Calculated properties

At the GGA-PBEsol level, Co2PtNi (Amm2) shows a largest Ni–ligand distance in the first coordination shell of 2.653 Å. According to r²SCAN, RuNi2Cu3 (Pm, monoclinic) ((010) in-plane biaxial strain of +1%) has a largest Ni–ligand distance in the first coordination shell of 2.604 Å and a strain component in the direction normal to (010) of -0.684 %. At the GGA-PBEsol level, Fe4PtNi (Cmmm, orthorhombic) ((001) in-plane biaxial strain of -1.6%) shows a largest Ni–ligand distance in the first coordination shell of 2.606 Å and a strain component in the direction normal to (001) of 2.570 %. At the r²SCAN level, Cu4NiSi2S7 (C2, monoclinic) (at 6 GPa) shows a largest Ni–ligand distance in the first coordination shell of 2.234 Å and a volume change of -5.885 %. According to GGA-PBEsol, FeNi2B (Pnma, orthorhombic) ((001) in-plane biaxial strain of +1.5%) has a largest Ni–ligand distance in the first coordination shell of 2.021 Å and a strain component in the direction normal to (001) of -1.363 %. At the GGA-PBEsol level, Fe7Ni (Cmmm, orthorhombic) ((001) in-plane biaxial strain of +2.4%) shows a largest Ni–ligand distance in the first coordination shell of 2.471 Å and a strain component in the direction normal to (001) of -1.869 %. At the GGA-PBEsol level, Mn2Co3Pt4Ni3 (P2/m, monoclinic) ((001) in-plane biaxial strain of +1.5%) shows a largest Ni–ligand distance in the first coordination shell of 2.739 Å and a strain component in the direction normal to (001) of -1.939 %. At the GGA-PBEsol level, Fe5Pt4Ni (Pmmm, orthorhombic) ((001) in-plane biaxial strain of +3.6%) shows a largest Ni–ligand distance in the first coordination shell of 2.759 Å and a strain component in the direction normal to (001) of -1.843 %.